gallium monoarsenide (GaAs), Si(Ga)–O(As) pair, charge 0, Cs symmetry, local vibrational mode: the 2nd highest of 4, an asymmetric As-Si-As stretch by DFT-r2SCAN => harmonic frequency ω 408 cm⁻¹, harmonic wavenumber for a supercell of 64 lattice sites with single-k-point sampling 415 cm⁻¹, ω_harm (defect ²⁸Si → ³⁰Si) 396 cm⁻¹, ¹⁸O-labelled mode wavenumber in the harmonic approximation (label replacing the ¹⁶O of the defect) 407 cm⁻¹
a-InGaZnO4 terminated by OH at an areal density of 6.9 nm⁻², band of the Ga-F stretch of F bonded to Ga and W (mixed with the Zn-O stretch of OH bonded to two Zn; one mode per cell) at the reacting site after the step O-H* + WF6 → O-WF5* + HF, simulation cell of 1.2 nm² by rev-vdW-DF2 (remark: such values missed their lab check in r2SCAN+rVV10; one small patch, and a learned potential made the glass; the product may have lower forms; less sure, as it couples to atoms that were held) => harmonic frequency ω 449 cm⁻¹
diamond (carbon), H(i)–S(C) pair, charge +1, C3v symmetry, local vibrational mode: the 2nd highest of 2, a bend or wag of H across its bond to S, 2-fold degenerate by DFT-r2SCAN => harmonic frequency ω 1965 cm⁻¹, harmonic frequency from the reduced set of displacements used to compare functionals 1976 cm⁻¹, harmonic frequency with the defect's H replaced by D 1446 cm⁻¹
alpha-quartz germanium(IV) oxide in No. 152, Si(Ge)–Hf(Ge) pair, charge 0, C1 symmetry, local vibrational mode: the 2nd highest of 9, mainly a stretch of O-Si by RPBE at r2SCAN's lattice (remark: its lab check passed, but had no case like this; may lie within the host's longitudinal optical band) => harmonic frequency ω 982 cm⁻¹
bare Mo(110), band of the symmetric Mo-N stretch of NH bonded to two Mo and N (mixed with the skeletal bend at NH bonded to two Mo and N; one mode per cell) at the reacting site after the step N2H4 → NHNH2* + H* (N2H4 dissociates at a bond to H), 1.1 nm² cell by r2SCAN+rVV10 (remark: such values missed their lab check in r2SCAN+rVV10; the product may have lower forms) => harmonic frequency ω 505 cm⁻¹, harmonic frequency ω of the deuterated analog (D for H) 467 cm⁻¹
OH-terminated α-cristobalite SiO2(101) with 4.9 single Si-OH groups per nm², band of the Ru-C stretch of CH bonded to two C and Ru (one mode per cell) at the reacting site before the step O-Ru(C5H5)* + H2O + H2O → O-Ru(OH)* + CpH + H2O (earlier: RuCp2 binds at O-H and loses Cp as CpH), simulation cell of 1.6 nm² by rev-vdW-DF2 (remark: such values missed their lab check in r2SCAN+rVV10; less sure, as it couples to atoms that were held) => harmonic frequency ω 447 cm⁻¹
fully OH-passivated Si(111) (one group on each first-layer atom), band of the O-H stretch of OH bonded to Si (3 modes per cell) at the reacting site after the step O-H* + SiMe3(NMe2) → O-SiMe3* + HNMe2, simulation cell of 1.2 nm² by r2SCAN+rVV10 (remark: an idealized termination; the product may have lower forms) => intensity-weighted average harmonic wavenumber 3756 cm⁻¹, ν_anh (Morse estimate) 3565 cm⁻¹, harmonic frequency ω of the deuterated analog (D for H) 2735 cm⁻¹
β-Si3N4(0001) surface terminated with 6.0 NH2 and 6.0 NH per nm², band of the C-O stretch of CO bonded to Ru (the higher in wavenumber of 2 such; one mode per cell) at the reacting site after the step Ru(chd)(CO)3 → Ru(chd)(CO)2* + CO (chd = 1,3-cyclohexadiene), simulation cell of 1.5 nm² by DFT-PBEsol (remark: such values missed their lab check in r2SCAN+rVV10; the product may have lower forms) => harmonic frequency ω 1977 cm⁻¹
hydroxylated (-111)-oriented monoclinic HfO2 surface with 2.3 × 10¹⁴ terminal and 2.3 × 10¹⁴ bridging OH per cm², band of the C-C stretch of CH3 bonded to C (one mode per cell) at the reacting site after the step O-H* + ZnEt2 → O-ZnEt* + C2H6, simulation cell of 1.3 nm² by r2SCAN+rVV10 (remark: such values missed their lab check in r2SCAN+rVV10; the product may have lower forms) => harmonic frequency ω 993 cm⁻¹, harmonic frequency ω of the deuterated analog (D for H) 866 cm⁻¹
gallium mononitride (GaN), F(i)–Be(Ga) pair, charge 0, C1 symmetry, local vibrational mode: the 4th highest of 5, in a phonon gap by DFT-r2SCAN (remark: its lab check passed, but had no case like this) => harmonic frequency ω 460 cm⁻¹
clean Ge(100)-p(2×2) with buckled dimers, gain peak (mostly the symmetric C-H stretch of CH3 bonded to N; the higher in wavenumber of 2 such) in the infrared difference spectrum (after less before, reacting groups only, field normal to the surface, 20 cm-1 line width) of the step Hf(NEtMe)4 → Hf(NEtMe)3* + NEtMe*, simulation cell of 1.3 nm² by r2SCAN+rVV10 (remark: the product may have lower forms) => harmonic frequency ω 2980 cm⁻¹
θ-aluminum(III) oxide, H(i)–V(Al) pair, charge -1, Cs symmetry, local vibrational mode: the only one, mainly a stretch of O-H by PBEsol at r2SCAN's lattice => harmonic frequency ω 3451 cm⁻¹
clean Ru(0001) surface, band of the C-O stretch of O bonded to C and Ru (one mode per cell) at the reacting site after the step CoCp(CO)2 → Co(C5H5)(CO)* + CO*, simulation cell of 1.0 nm² by r2SCAN+rVV10 (remark: such values missed their lab check in r2SCAN+rVV10; the product may have lower forms) => harmonic frequency ω 1483 cm⁻¹, harmonic frequency ω of the deuterated analog (D for H) 1483 cm⁻¹
aluminium nitride (AlN), N(i)–Y(Al) pair, charge +3, C1 symmetry, local vibrational mode: the 2nd highest of 2 by PBEsol at r2SCAN's lattice (remark: the structure may be metastable in r2SCAN) => harmonic frequency ω 973 cm⁻¹
hexagonal lanthanum sesquioxide, N(O), charge +4, at a 4-fold site of O, C1 but nearly Cs symmetry, local vibrational mode: the highest of 3 by PBEsol at r2SCAN's lattice (remark: its lab check passed, but had no case like this) => harmonic frequency ω 1060 cm⁻¹
zinc monoxide (ZnO), Na(Zn)–Ga(Zn) pair, charge 0, C1 symmetry, local vibrational mode: the highest of 3 found about its light atoms, mostly of atoms other than the defect's Na by PBEsol at r2SCAN's lattice (remark: its lab check passed, but had no case like this; the defect has a further local mode, which wasn't calculated) => harmonic frequency ω 646 cm⁻¹
bare Rh(111), band of the O-C stretch of CH3 bonded to O (one mode per cell) at the reacting site before the step OMe* → O* + CH3* (earlier: OMe is adsorbed alone), 1.0 nm² cell by DFT-PBEsol (remark: such values missed their lab check in r2SCAN+rVV10) => harmonic frequency ω 1010 cm⁻¹
tungstenite (tungsten(IV) sulfide) in No. 194, Ta(W)–N(S) pair, 2H polytype, at the measured lattice, charge -1, Cs symmetry, local vibrational mode: the 3rd highest of 4 by DFT-PBEsol => harmonic frequency ω 570 cm⁻¹